Calculated properties

crystal & space group & theory & result \\
\hline
Pd$_{6}$Ga$_{2}$As & P$\bar{6}$2m & DFT (r2SCAN) & interband ε2 (0.5 eV) 53; interband ε2 (0.75 eV) 32; interband ε2 (1 eV) 19; interband ε2 (1.25 eV) 15; interband ε2 (1.5 eV) 17; interband ε2 (2 eV) 29 \\
PdCu5 & C2/m & DFT (r2SCAN) & interband ε2 (3 eV) 8.8; interband ε2 (5 eV) 5.4 \\
Zr$_{6}$PdBi$_{2}$ & P$\bar{6}$2m & DFT (r2SCAN) & interband ε2 (3 eV) 13; interband ε2 (5 eV) 9.3 \\
Nb$_{12}$Al$_{3}$Sb & Pmmm & DFT (r2SCAN) & interband ε2 (0.5 eV) 108; interband ε2 (0.75 eV) 64; interband ε2 (1 eV) 38; interband ε2 (1.25 eV) 38; interband ε2 (1.5 eV) 30; interband ε2 (2 eV) 27 \\
Ni3CuZn4 & I4/mmm & DFT (r2SCAN) & interband ε2 (3 eV) 8.6; interband ε2 (5 eV) 6.5 \\
BaNi3Ga2 & C2/m & DFT (r2SCAN) & interband ε2 (0.5 eV) 68; interband ε2 (0.75 eV) 38; interband ε2 (1 eV) 28; interband ε2 (1.25 eV) 22; interband ε2 (1.5 eV) 18; interband ε2 (2 eV) 13 \\
La2AgAl3 & P63/mmc & DFT (r2SCAN) & interband ε2 (3 eV) 14; interband ε2 (5 eV) 7.6 \\
CaRhBi$_{3}$ & Amm2 & r2SCAN+rVV10 & interband ε2 (0.5 eV) 39; interband ε2 (0.75 eV) 42; interband ε2 (1 eV) 40; interband ε2 (1.25 eV) 33; interband ε2 (1.5 eV) 28; interband ε2 (2 eV) 20 \\
D022-TiGa3 & I4/mmm & DFT (r2SCAN) & interband ε2 (0.5 eV) 19; interband ε2 (0.75 eV) 18; interband ε2 (1 eV) 12; interband ε2 (1.25 eV) 15; interband ε2 (1.5 eV) 21; interband ε2 (2 eV) 22 \\
Li$_{2}$CdPb & Fm$\bar{3}$m & DFT (r2SCAN) & interband ε2 (0.5 eV) 29; interband ε2 (0.75 eV) 3.8; interband ε2 (1 eV) 2.7; interband ε2 (1.25 eV) 19; interband ε2 (1.5 eV) 37; interband ε2 (2 eV) 26 \\
Cu$_{2}$Ag$_{2}$Au$_{3}$ & Cmmm & DFT (r2SCAN) & interband ε2 (3 eV) 6.5; interband ε2 (5 eV) 4.2 \\
TaVW$_{3}$ & Cmcm & DFT (r2SCAN) & interband ε2 (3 eV) 20; interband ε2 (5 eV) 21 \\